First-principles data

rev-vdW-DF2 gives solid Nb(C5H15N2Si)2(NtBu)(NMe2) (C5H15N2Si has SMILES CN(C)[N-][Si](C)(C)C) (molecular crystal, space group P21/c, 4 formula units per primitive cell, hypothetical packing copied from the Ta analogue) a density of 1.213 g/cm³ and a lattice constant along the unique axis of 15.861 Å.
r2SCAN+rVV10 gives Pca2₁ HfO2 with Ca on 6.25% and Nb on 12.5% of the cation sites (stress-free, one quasi-random Hf26Nb4Ca2O64 cell) a density of 9.555 g/cm³ and an effective polar phonon frequency of 284 cm-1.
r2SCAN+rVV10 predicts that polar orthorhombic (Pca21) HfO2 with Gd on 12.5% of the cation sites and F on 6.25% of the anion sites (stress-free, one quasi-random Hf28Gd4O60F4 cell) has a density of 10.118 g/cm³ and an effective polar phonon frequency of 298 cm-1.
PBEsol predicts that Ni randomly substituted for Mo in cubic molybdenum in Im-3m (12.0 per 100 lattice sites) has a density of 10.3 g/cm³ and a volume change from the perfect crystal with as many sites (uncertain by 0.5 points or more) of -3.3 %.
PBEsol gives randomly placed In atoms on Si sites in TiSi2 in Fddd (2.9 per 100 lattice sites, or 4% of the Si sites) a density of 4.37 g/cm³ and a volume change from the perfect crystal with as many sites (uncertain by 0.5 points or more) of 2.5 %.
r2SCAN+rVV10 predicts that HfO2:Lu (6.25 cat%) in the monoclinic P21/c phase with compensating V_O on 1.56% of sites (clamped to the polar phase's (001) plane at +2% biaxial strain, in its own lowest orientation, one quasi-random Hf30Lu2O63 cell) has a density of 10.054 g/cm³ and an effective polar phonon frequency of 343 cm-1.
r2SCAN+rVV10 predicts that monoclinic (P21/c) Hf0.25Zr0.75O2 with Ga on 6.25% of the cation sites and compensating vacancies on 1.56% of the O sites (stress-free, one quasi-random Zr23Hf7Ga2O63 cell) has a density of 6.716 g/cm³ and an effective polar phonon frequency of 345 cm-1.
r2SCAN+rVV10 predicts that Pca2₁ Hf0.5Zr0.5O2 with Sc on 12.5% and Mo on 6.25% of the cation sites (stress-free, one quasi-random Hf13Zr13Sc4Mo2O64 cell) has a density of 7.629 g/cm³ and an effective polar phonon frequency of 303 cm-1.